First-principles data

| compound | system | theory | remark | wire-grid PER at 248 nm [dB] | optical transmission through the wire-grid polarizer (WGP) at 248 nm [%] | optical constant n of the film at a wavelength of 248 nm | film k at 248 nm |
|---|---|---|---|---|---|---|---|
| FeB-type manganese monoboride | gap: HSE06, wavelength: 248, period: 100, width: 30, height: 150 | an index that was given by hand | with an index that was given by hand | 29.0 | 51 | 1.84 | 2.90 |